| Formula | Symmetry | Functional | Remark | Formation energy per atom [eV/atom] | experiment |
|---|---|---|---|---|---|
| orthorhombic Fe₂PdPt₃Ni₂ | Pmmm, #47 | PET-OMat-S (machine-learned potential) | - | -0.18 | - |
| TaW2N3 | P-62c | PBEsol | - | -0.67 | - |
| CuAu-ordered InGaSb₂ | P4̄m2, #115 | PBE | - | -0.13 | - |
| MoOS | F-43m | r²SCAN | doubtful: it includes the strain energy of another functional's geometry | -0.83 | - |
| PbMoS4 | Cmmm | MACE-MPA-0 (machine-learned potential) | - | -0.18 | - |
| rhombohedral Nb₂Ni₃Ag | R3̄m, #166 | PET-OMat-S (machine-learned potential) | - | 0.10 | - |
| tetragonal YNi₂B₂Ge | I4/mmm, #139 | PBE | doubtful: it includes the strain energy of another functional's geometry | -0.14 | - |
| V10Pb3Si3 | P-62m | AM05 | doubtful: it includes the strain energy of another functional's geometry | 0.05 | - |
| tetragonal Pb₂SSe | P4/nmm, #129 | LDA | doubtful: it includes the strain energy of another functional's geometry | -0.54 | - |
| Be4Te3Se | P-43m | PBEsol | - | -0.43 | - |
| Hf2VC3 | P21/m | rSCAN | doubtful: it includes the strain energy of another functional's geometry | -0.90 | - |
| monoclinic YScTa₂O₈ | P2, #3 | PBEsol | doubtful: it includes the strain energy of another functional's geometry | -3.47 | - |
| tetragonal KNaMnF₄ | I4mm, #107 | PW91 | doubtful: it includes the strain energy of another functional's geometry | -2.84 | - |
| WSTe | R3m | r2SCAN+D3(BJ) | - | -0.47 | - |
| tetragonal BaCoSnTe₄ | I4̄, #82 | PBEsol | doubtful: it includes the strain energy of another functional's geometry | -0.36 | - |
| hexagonal stannic oxide | P6₃22, #182 | PBEsol | - | -1.29 | SnO2 (rutile, P42/mnm): formation enthalpy -138.8 kcal/mol, or -2.006 eV/atom |